MgZnO<sub>2</sub> in space group Pmc2₁ doped to 2.6×10²¹ cm⁻³ with Hf on the Mg sublattice (12.5% of sites), ordered (non-random) alloy, ordered array of neutral dopants, undoped-host r2SCAN cell, site point group Cs, SOC off by r²SCAN (remark: not checked against measurements; the host is distorted throughout the cell) → calculated mean energy of the in-gap impurity band above the valence band maximum 2.96 eV, calculated lower edge of the in-gap impurity band relative to the VBM 2.20 eV, calculated highest energy of the in-gap dopant band relative to the VB edge 3.22 eV, electron filling of the in-gap dopant band 100 %, Hf contribution to the impurity band in the band gap 14 %, weight of the in-gap impurity band on the neighbors of Hf 18 %
Sn-doped InAs (F-43m, 2.8×10²⁰ cm⁻³, 1.56% of As sites substituted), non-SOC calculation, ordered array of charge-neutral dopants, undoped r2SCAN+rVV10 cell parameters by TASK on r²SCAN geometries (remark: not checked against measurements; its carriers are neither clearly free nor bound; the valence band edge is ill-defined) → calculated mean energy of the in-gap impurity band above the valence band maximum 0.08 eV, calculated lower edge of the in-gap impurity band relative to the VBM 0.03 eV, calculated highest energy of the in-gap dopant band relative to the VB edge 0.17 eV, electron filling of the in-gap dopant band 72 %, Sn contribution to the impurity band in the band gap 16 %, weight of the in-gap impurity band on the neighbors of Sn 13 %
Cd-doped BAs (F-43m, 5.7×10²⁰ cm⁻³, 1.56% of B sites substituted), neutral dopants on a regular lattice, r2SCAN cell of the dopant-free crystal, SOC off by HSE06 on r²SCAN geometries (remark: not checked against measurements; its carriers are neither clearly free nor bound; the valence band edge is ill-defined) → calculated mean energy of the in-gap impurity band above the valence band maximum 0.10 eV, calculated lower edge of the in-gap impurity band relative to the VBM -0.14 eV, calculated highest energy of the in-gap dopant band relative to the VB edge 0.32 eV, electron filling of the in-gap dopant band 81 %, Cd contribution to the impurity band in the band gap 11 %, weight of the in-gap impurity band on the neighbors of Cd 25 %